1. ordered Hf0.8Ti0.2C, (100) slab, ≈7-Å-thick layer, film plane {310} in the underlying cubic frame, outermost C exchanged for Si: GGA-PBEsol electron work function 3.89 eV
2. Cs2TeI4 (No. 139): GGA-PBEsol wavenumber of the lowest-lying optical phonon at the Brillouin zone centre (negative if imaginary) 13.42 cm⁻¹